Calculated properties

formula & symmetry & system & theory & result & experiment \\
\hline
ordered Sb₂Se₁.₅Te₁.₅ & C2/m & - & GGA-PBEsol & lattice constant a 19.54 Å; lattice constant b 4.146 Å; lattice constant c 7.184 Å; density 6.356 g/cm³; mean distance to the nearest neighbour 2.886 Å; β of the conventional cell 96.58 ° & - \\
H₂Cd₂O₂BrCl & P3m1 & Te substitutional on Br, on 1 of 4 sublattice sites & GGA-PBEsol & lattice constant a 3.680 Å; lattice constant c 10.68 Å; mean distance from the doped site to its 6 nearest neighbours 2.864 Å; change in volume per atom 1.813 % & - \\
TiPtS₂Se₂ & P3̄m1 & - & rev-vdW-DF2 & lattice constant a 3.585 Å; lattice constant c 10.96 Å & - \\
Ta4WC5 & Immm & - & GGA-PBEsol & lattice constant a 3.127 Å; lattice constant b 4.417 Å; lattice constant c 15.65 Å; density 14.86 g/cm³; mean distance to the nearest neighbour 2.205 Å; mean distance from Ta to its 6 nearest neighbours 2.214 Å & - \\
GeI₂ & - & two-dimensional crystal & GGA-PBEsol & lattice constant a 4.196 Å; mean distance to the nearest neighbour 2.978 Å; height between the outermost atoms 3.465 Å; mean distance from I to its 3 nearest neighbours 2.978 Å & - \\
Mg₃Al₂N₄ & C2/c & - & r²SCAN & lattice constant a 9.855 Å; lattice constant b 7.221 Å; lattice constant c 5.431 Å; density 3.143 g/cm³; mean distance to the nearest neighbour 1.970 Å; β of the conventional cell 90.18 ° & Mg3Al2N4 (hexagonal): density = 3.05 g/cm³ \\
Hf₁₀CuSn₇ & P3̄1m & - & GGA-PBE & lattice constant a 8.667 Å; lattice constant c 5.871 Å & - \\
ordered MgGe₀.₅Si₀.₅O₃ & R3 & - & GGA-PBE & lattice constant a 4.901 Å; lattice constant c 13.77 Å & - \\
ordered Si₀.₅Ge₀.₅ & P3m1 & As substitutional on Ge (site 3 of 6), on 1 of 18 sublattice sites & DFT-LDA & lattice constant a 3.887 Å; lattice constant c 19.21 Å; mean distance from the doped site to its 4 nearest neighbours 2.417 Å; change in volume per atom 0.189 % & - \\
Ba₂Zr₇O₁₆ & R3̄ & Ta substitutional on Zr (6-fold site), on 1 of 7 sublattice sites & GGA-PBEsol & lattice constant a 6.430 Å; lattice constant c 26.96 Å; mean distance from the doped site to its 6 nearest neighbours 2.016 Å; change in volume per atom -1.283 % & - \\
zinc-blende SnC & F4̄3m & N substitutional on C, on 1 of 16 sublattice sites & GGA-PBEsol & lattice constant a 5.034 Å; mean distance from the doped site to its 4 nearest neighbours 2.202 Å; change in volume per atom 0.155 % & - \\
ordered Sn₀.₂₅Si₀.₂₅Ge₀.₅ & Pmm2 & - & r²SCAN & lattice constant a 4.125 Å; lattice constant b 4.137 Å; lattice constant c 17.54 Å & - \\